Q: What does DFT (r2SCAN) give for CO2 (Pnma) (under 2 GPa)?
A: The theoretical bandgap is 7.37 eV.

Q: What does HISS give for Au2Nb3V (Pm)?
A: The theoretical bandgap is 0.00 eV.

Q: What does hybrid DFT (HSE06) give for AlZnSbO (P4/nmm)?
A: The theoretical bandgap is 0.00 eV.

Q: What does WC give for LiPbTeF (P4/nmm) (remark: doubtful: it includes the strain energy of another functional's geometry)?
A: The E_form is -1.29 eV/atom.

Task: estimate the DFT-PBEsol result for BeMg2Te3 (Cmc21).
Answer: E_form -0.64 eV/atom

Q: What does hybrid DFT (HSE06) give for GaTa2 (I4/mmm)?
A: The density of states within about 0.2 eV of the Fermi energy is 0.681 states/eV per atom, the Fermi velocity averaged over the Fermi surface is 3.670 10⁵ m/s, the arithmetic mean of the Voigt and Reuss shear moduli is 74.70 GPa, the VRH Young's modulus is 197.9 GPa, the elastic tensor component C11 is 242.2 GPa and the elastic tensor component C12 is 196.6 GPa.

Q: What does DFT (LDA) give for rhombohedral KNbO3 (under biaxial strain of -4.5% in the (11-20) plane, other dimensions fixed)?
A: The strain energy is 80.38 meV atom⁻¹ and the direction-averaged in-plane stress σip (positive for tension) is -25.05 GPa.

Q: What does DFT-PBEsol give for CuEuFS (P4/nmm) ([001] axis strained by +2%, remaining dimensions unchanged)?
A: The mean NN distance is 2.426 angstrom, the minimum distance from S to its nearest neighbors is 2.396 angstrom and the first-shell S bond distance (max.) is 2.396 angstrom.

Task: estimate the DFT (r2SCAN) result for Co4FeTa (F-43m).
Answer: magnetization M 1.45 μ_B/atom

Q: What does DFT-PBEsol give for AgMn3Ni (Cm)?
A: The volume per atom is 13.5 A^3/atom.

Q: What does MS-PBEl give for ScCu5Sb (P4/mmm)?
A: The density of states within about 0.2 eV of the Fermi energy is 0.450 states/eV per atom.

Q: What does DFT-PBEsol give for CoMn2Mo6Ni3 (P4mm)?
A: The crystallographic density Dx is 9.856 g/cm^3, the mean NN distance is 2.600 angstrom, the cell parameter a is 2.604 angstrom, the c-axis length is 22.88 angstrom and the average distance from the Mo site to its 12 nearest neighbors is 2.635 angstrom.